RuSbS [P21/c] / r²SCAN / density ρ 7.63 g/cm^3 / formation energy with respect to competing phases -40 meV/atom / cohesive energy (E_coh) 4.47 eV/atom; vs measured: density = 7.76 g/cm³ (arsenopyrite type, 298 K, X-ray density)
NdNiGe [I41md], (112) surface / RPBE / RPBE-calculated carbon adsorption energy ΔE_C* 2.45 eV
(As₂H₄)(H₂S)₆(As₄S₄)₄ [P1, #1] / a fit to the RPA's screening (on r²SCAN's bands) / screening wavenumber 1.19 Å⁻¹
Zr₃O₅(SO₃) [P2₁/c, #14] / r²SCAN / volume per atom 12.3 Å3/atom
SrNd₂Ga₂O₇(100) [P1, #1] / r²SCAN (remark: may be polar) / surface energy 1.24 J/m2
Hf₂N₂Po(001) [Immm, #71] / r²SCAN / surface energy 0.42 J/m2
Ba₄Sb₆O₁₉ [Pn3̄, #201] / r²SCAN / calculated bandgap energy 2.60 eV
LiCa3ErO5 [P21] / a search for hops corrected in HSE06 (with a learned potential, which alone relaxed some or all structures) / HSE06 migration barrier of interstitial Cu along the lowest-energy path 0.91 eV
GaAs₃O₆ [P31c, #159] / HSE / formation energy -1.36 eV/atom
MgP₂ [P4₁2₁2, #92] / r²SCAN / volume per atom 23.0 Å3/atom
B₆PoO₁₂ [R3̄, #148] / r²SCAN+rVV10 / density ρ 3.35 g/cm^3 / formation energy with respect to competing phases 163 meV/atom / cohesive energy (E_coh) 6.01 eV/atom
Ni₃IrAs₃Se₅ [P1, #1] / r²SCAN / density ρ 7.81 g/cm^3 / formation energy with respect to competing phases 29 meV/atom / cohesive energy (E_coh) 3.89 eV/atom / total DOS at the Fermi energy 0.11 per eV per atom